First-principles data

[r2SCAN+rVV10] Ba4In5Bi6 in Cmc21: first-neighbor distance r(In–Bi) = 2.96 Å, first-neighbor distance r(Ba–Bi) = 3.54 Å, first-neighbor distance r(Ba–In) = 3.58 Å
[r²SCAN] Ti-Ta-W compound Ti2TaW in Imma, no. 74: first-neighbor distance r(Ta–W) = 2.74 Å, first-neighbor distance r(Ti–W) = 2.77 Å, first-neighbor distance r(Ti–Ta) = 2.79 Å
[r²SCAN] Mg-Ni-Cu compound Mg2NiCu in P4/mmm, no. 123: first-neighbor distance r(Mg–Ni) = 2.63 Å, first-neighbor distance r(Mg–Cu) = 2.69 Å
[r²SCAN] V-Ru-Ga compound V2RuGa in F-43m, no. 216: first-neighbor distance r(V–Ga) = 2.61 Å, first-neighbor distance r(V–Ru) = 2.61 Å, nearest-neighbour spacing d(V–V) = 2.61 Å
[r2SCAN+U] bismuth indium chromium oxide BiIn2CrO6 in R3, no. 146: first-neighbor distance r(Cr–O) = 2.01 Å, first-neighbor distance r(In–O) = 2.13 Å, first-neighbor distance r(Bi–O) = 2.28 Å
[r²SCAN] IrPtZn4Si2 in P-6m2: first-neighbor distance r(Ir–Si) = 2.37 Å, first-neighbor distance r(Pt–Si) = 2.37 Å, first-neighbor distance r(Ir–Zn) = 2.62 Å, nearest-neighbour spacing d(Zn–Zn) = 2.68 Å
[r²SCAN] yttrium magnesium carbide Y4Mg2C in Cmmm, no. 65: first-neighbor distance r(Y–C) = 2.39 Å, nearest-neighbour spacing d(Mg–Mg) = 3.32 Å
[r2SCAN+rVV10] Ba6GeO2 in C2/m, no. 12: first-neighbor distance r(Ba–O) = 2.50 Å, first-neighbor distance r(Ba–Ge) = 3.28 Å
[r2SCAN+rVV10] C7H3NO4Pb in P2_1/c, no. 14: first-neighbor distance r(C–H) = 1.08 Å, first-neighbor distance r(C–O) = 1.24 Å, first-neighbor distance r(C–N) = 1.33 Å, nearest-neighbour spacing d(C–C) = 1.39 Å, first-neighbor distance r(Pb–O) = 2.39 Å
[r²SCAN] LaMgSn in I4/mmm: first-neighbor distance r(Mg–Sn) = 3.14 Å, first-neighbor distance r(La–Sn) = 3.29 Å
[r²SCAN] copper nickel sulfide CuNiS2 in Pmn2_1, no. 31: first-neighbor distance r(Cu–S) = 2.23 Å, first-neighbor distance r(Ni–S) = 2.23 Å
[r2SCAN+rVV10] C16H18OS in P-1, no. 2: first-neighbor distance r(C–H) = 1.08 Å, nearest-neighbour spacing d(C–C) = 1.39 Å, first-neighbor distance r(O–S) = 1.51 Å
[r²SCAN] zirconium gold gallium nitride Zr4AuGaN2 in P-6m2, no. 187: first-neighbor distance r(Zr–N) = 2.27 Å, first-neighbor distance r(Zr–Ga) = 2.92 Å, first-neighbor distance r(Zr–Au) = 2.94 Å
[r²SCAN] Co4GeN in C2/c: first-neighbor distance r(Co–N) = 1.85 Å, first-neighbor distance r(Co–Ge) = 2.41 Å
[r²SCAN] molybdenum gallium germanide MoGaGe in Fdd2, no. 43: first-neighbor distance r(Ga–Ge) = 2.59 Å, first-neighbor distance r(Mo–Ga) = 2.61 Å
[r2SCAN+U] potassium manganese fluoride K2MnF5 in C2/c, no. 15: first-neighbor distance r(Mn–F) = 1.85 Å, first-neighbor distance r(K–F) = 2.58 Å
[r²SCAN] barium rhodium gallium arsenide BaRh2GaAs in I4mm, no. 107: first-neighbor distance r(Rh–As) = 2.42 Å, first-neighbor distance r(Rh–Ga) = 2.45 Å, first-neighbor distance r(Ba–As) = 3.43 Å
[r2SCAN+rVV10] RaAtF in P4/nmm, no. 129: first-neighbor distance r(Ra–F) = 2.77 Å, first-neighbor distance r(At–F) = 3.74 Å
[r2SCAN+rVV10] Mg(N3)2·6H2O in Fmmm, no. 69: first-neighbor distance r(O–H) = 0.97 Å, nearest-neighbour spacing d(N–N) = 1.17 Å, first-neighbor distance r(Mg–O) = 2.02 Å
[r²SCAN] Fe-Rh-Zn compound FeRh5Zn4 in P4/mmm, no. 123: first-neighbor distance r(Fe–Rh) = 2.57 Å, first-neighbor distance r(Rh–Zn) = 2.57 Å
[r2SCAN+rVV10] indium aluminum selenide InAl4Se7 in Pmn2_1, no. 31: first-neighbor distance r(Al–Se) = 2.32 Å, first-neighbor distance r(In–Se) = 2.72 Å
[r²SCAN] lithium yttrium zinc phosphide LiYZnP2 in P3m1, no. 156: first-neighbor distance r(Zn–P) = 2.42 Å, first-neighbor distance r(Li–P) = 2.46 Å, first-neighbor distance r(Y–P) = 2.81 Å
[r²SCAN] sodium lanthanum chromium oxide NaLaCr2O8 in I-4m2, no. 119: first-neighbor distance r(Cr–O) = 1.64 Å, first-neighbor distance r(La–O) = 2.45 Å, first-neighbor distance r(Na–O) = 2.47 Å
[r²SCAN] V2Pd2C in R-3m: first-neighbor distance r(V–C) = 2.00 Å, first-neighbor distance r(V–Pd) = 2.66 Å
[r²SCAN] rubidium lead magnesium fluoride Rb4PbMg3F12 in Im-3m, no. 229: first-neighbor distance r(Mg–F) = 1.90 Å, first-neighbor distance r(Pb–F) = 2.35 Å, first-neighbor distance r(Rb–F) = 3.00 Å
[r²SCAN] scandium aluminum nitride Sc9Al3N2 in P-3m1, no. 164: first-neighbor distance r(Sc–N) = 2.19 Å, first-neighbor distance r(Sc–Al) = 3.12 Å
[r²SCAN] manganese zirconium sulfide Mn2ZrS4 in P4_122, no. 91: first-neighbor distance r(Mn–S) = 2.38 Å, first-neighbor distance r(Zr–S) = 2.51 Å
[r²SCAN] Sc-Cu-Zn compound ScCu2Zn in Fm-3m, no. 225: first-neighbor distance r(Cu–Zn) = 2.65 Å, first-neighbor distance r(Sc–Cu) = 2.65 Å
[r²SCAN] francium potassium ytterbium fluoride Fr2KYbF6 in Fm-3m, no. 225: first-neighbor distance r(Yb–F) = 2.14 Å, first-neighbor distance r(K–F) = 2.58 Å, first-neighbor distance r(Fr–F) = 3.35 Å
[r²SCAN] Rb2PbCeO4 in P2/m: first-neighbor distance r(Ce–O) = 2.20 Å, first-neighbor distance r(Pb–O) = 2.57 Å, first-neighbor distance r(Rb–O) = 2.84 Å
[r²SCAN] Sc8CP3S3 in R-3m: first-neighbor distance r(Sc–C) = 2.35 Å, first-neighbor distance r(Sc–P) = 2.56 Å, first-neighbor distance r(Sc–S) = 2.63 Å
[r2SCAN+rVV10] thallium neptunium sulfide Tl3NpS3 in P2_1/m, no. 11: first-neighbor distance r(Np–S) = 2.75 Å, first-neighbor distance r(Tl–S) = 2.93 Å